compound  case  theory  remark  O 1s binding energy shift in the initial-state approximation, relative to the O mean in the pristine film [eV]  defect-induced initial-state shift in the O 1s binding energy of the same atom [eV]
amorphous InGaZnO4 generated with a cooling rate of 270 K/ps  O atom (bonded to 1 In, 1 Ga and 2 Zn; 3.10 Å from the defect) at interstitial H (charge -1; as H on metal; nearest metals Zn at 1.7 Å, In at 2.0 Å, Zn at 2.1 Å, Ga at 2.7 Å and Ga at 3.4 Å)  r2SCAN meta-GGA  not checked against measurements; a learned potential made the glass; usually not the lowest form at this charge; without the cell's charged background, about 0.2 eV higher per unit of positive charge; with the core hole its sign may differ  0.65  0.07